cubic B4AsP3 (space group P-43m)
functional: PBEsol
hole effective mass (harmonic mean over directions): 0.274 m₀
Voigt–Reuss–Hill shear modulus: 153.1 GPa
VRH-averaged elastic modulus E: 349.2 GPa
highest Γ-point phonon frequency of the simulation cell: 783.0 1/cm
ΔH_mix relative to BP (F-43m) and BAs (F-43m): 11.75 meV per atom
Poisson's ratio ν_H in the Hill approximation: 0.141

tetragonal ZnAuCuSiSe4 (space group I-4)
functional: PBEsol
remark: doubtful: the gap is so narrow that the bands may be inverted
hole effective mass (harmonic mean over directions): 0.092 m₀

tetragonal ScNbO4 (scandium orthoniobate) (space group I41/a)
functional: mBEEF
hole effective mass (harmonic mean over directions): 1.952 m₀

monoclinic PbMnSr2Te4 (space group P2/m)
functional: HSE06
hole effective mass (harmonic mean over directions): 0.618 m₀
largest atomic spin magnetic moment: 4.764 Bohr magnetons